First-principles data

Cu$_2$La$_2$O$_5$ (space group Pbam), In replacing Cu, 1 out of 8 | r2SCAN | electronic density of states near the Fermi level (within about 0.4 eV) 0.209 states/eV per atom
Fe$_4$MnNi$_4$Pt (space group P4mm), (110) slab, t$_{film}$ = 3.6 Å | SevenNet-l3i5 (machine-learned potential) | surface energy per unit area 1.49 J/m²
In2PSb (space group P1), neutral In-on-Sb antisite (site 1 of 2), 32-atom cell, from the pure elements | HSE06 (remark: doubtful: it includes the strain energy of another functional's geometry) | formation enthalpy 1.79 eV
hexagonal B$_2$Ti, Cl replacing B, 1 out of 16 | PBEsol | ΔE$_{sub}$ 8.00 eV
ordered LiIn$_{0.5}$Ga$_{0.5}$S$_2$ (space group I-4) | r2SCAN | heat of formation -1.18 eV atom⁻¹
Cu2Sb-type AlGeMn, neutral Mn vacancy defect, 24-site supercell, all Δμ = 0 relative to the elemental phases | PBEsol | formation enthalpy 0.83 eV
Cd$_3$Pb$_2$S$_8$Sn$_3$ (space group Pmm2) | r2SCAN | heat of formation -0.54 eV atom⁻¹
Al$_3$MnSc$_3$Si$_2$ (space group P31m), neutral Si-on-Al antisite defect, 27-atom host supercell | r2SCAN+rVV10 (remark: not the ground state) | electronic density of states near the Fermi level (within about 0.4 eV) 0.424 states/eV per atom | spin polarisation near the Fermi level -22.42 % | net magnetic moment of the simulation cell (spin only) 4.954 Bohr magnetons | highest spin moment of any atom 2.558 Bohr magnetons
Cr$_3$Cs$_2$KTe$_6$ (space group C2/m) | PBEsol | atomic volume 30.3 Å³ per atom
N$_2$Sc$_3$ (space group P-3m1), C replacing N, 1 out of 14 | PBEsol | electronic density of states near the Fermi level (within about 0.4 eV) 0.358 states/eV per atom
α-quartz SiO2 (space group P3221), Nb substituting for Si, 1 in 9 | HSE06 (remark: doubtful: differences from other cells or methods may come from unequal k-meshes, smearings or other settings) | highest spin moment of any atom 0.473 Bohr magnetons
bct Sn (space group I4/mmm), (001) slab, t$_{film}$ = 6.7 Å | r2SCAN (remark: doubtful) | electronic density of states near the Fermi level (within about 0.2 eV) 0.436 states/eV per atom
AlPd$_2$SbTi$_2$ (space group I-42d) | PBEsol | frequency of the lowest Γ-point optical mode (negative values denote imaginary frequencies) 104.2 cm^-1
Ta4Nb2TiC7 (space group Cm), neutral Ta-on-Nb antisite (site 2 of 2), 42-atom cell | HISS (remark: doubtful) | electronic density of states near the Fermi level (within about 0.4 eV) 0.269 states/eV per atom
Co$_4$MoNb (space group R-3m) | HSE12s | electronic density of states near the Fermi level (within about 0.4 eV) 0.436 states/eV per atom | spin polarisation near the Fermi level 12.94 % | highest spin moment of any atom 2.284 Bohr magnetons
MoN (space group P3m1), La replacing Mo, 1 out of 18 | OFR2 | electronic density of states near the Fermi level (within about 0.4 eV) 0.497 states/eV per atom
LaPt$_2$SiZn (space group P4/nmm), neutral C interstitial, 30-site supercell, all Δμ = 0 relative to the elemental phases | PET-OMAD-S (machine-learned potential) | formation enthalpy 1.89 eV
CuGaPt$_2$ (space group I4/mmm), neutral Cu-on-Pt antisite defect, 32-atom host supercell | r2SCAN | electronic density of states near the Fermi level (within about 0.4 eV) 0.246 states/eV per atom
Ga$_2$Hf$_6$Ru (space group P-62m), Cd replacing Ga, 1 out of 6 | PBEsol (remark: doubtful) | ΔE$_{sub}$ 1.48 eV
AgIn$_5$ (space group P4/mmm), Mg replacing In (site 3 of 3), 1 out of 20 | r2SCAN | ΔE$_{sub}$ -0.41 eV
CoPd (space group R-3m) | HSE12s (remark: doubtful: the cells may be in different spin or electronic states, so their differences needn't come from the stated change) | net magnetization 1.30 μB per atom [measured: CoPd (phase not stated): saturation moment per atom = 1.16 μB]
Ge$_2$TaTi$_2$Zr (space group P4mm), Mn replacing Ti, 1 out of 8 | r2SCAN (remark: doubtful: the cells may be in different spin or electronic states, so their differences needn't come from the stated change) | electronic density of states near the Fermi level (within about 0.4 eV) 0.547 states/eV per atom
Ca$_5$SbZn$_2$ (space group Fmmm), neutral Ca vacancy defect (14-fold site), 32-site supercell, all Δμ = 0 relative to the elemental phases | LDA (remark: doubtful: it includes the strain energy of another functional's geometry) | formation enthalpy 1.05 eV
CsO$_2$Tl (space group C2/m) | mBJ | electron effective mass m* 0.39 m0
Rb2VF2Cl4 (space group C2/m), (110) surface, 16.8 Å film | LDA+U (remark: doubtful: it includes the strain energy of another functional's geometry) | surface energy per unit area 0.13 J/m²
BCGa$_2$Nb$_4$ (space group P-31m) | r2SCAN (remark: doubtful) | alloy formation enthalpy from the P63/mmc parent compounds Nb$_2$GaC and Nb$_2$GaB -16.77 meV atom⁻¹
As$_3$BiSe$_6$ (space group P2$_1$/m) | PET-MAD-S 1.6 (machine-learned potential) | frequency of the lowest Γ-point optical mode (negative values denote imaginary frequencies) 19.14 cm^-1
LaPPd$_5$ (space group P4/mmm), Ba replacing La, 1 out of 4 | LDA (remark: doubtful: it includes the strain energy of another functional's geometry) | ΔE$_{sub}$ 2.06 eV
Co$_7$Nb$_2$ (space group C2/m), (001) slab, t$_{film}$ = 11.7 Å | HSE03 (remark: doubtful: the cells may be in different spin or electronic states, so their differences needn't come from the stated change) | net magnetization 1.20 μB per atom
ordered Ba$_{0.5}$Sr$_{0.5}$PdGa (space group P-3m1), Sn replacing Ga, 1 out of 8 | r2SCAN | electronic density of states near the Fermi level (within about 0.4 eV) 0.698 states/eV per atom
inverse perovskite Ba$_3$OPb (space group Pm-3m) | PBEsol | speed of sound (longitudinal, polycrystalline) 3.358 km s⁻¹ | transverse wave speed c$_T$ in a polycrystalline solid 2.004 km s⁻¹ | Θ$_D$ (elastic) 208.6 K
Ag$_2$Au$_4$Pd$_5$ (space group P-1), (010) slab, t$_{film}$ = 4.8 Å | r2SCAN | E$_{vac}$ − E$_F$ 5.07 eV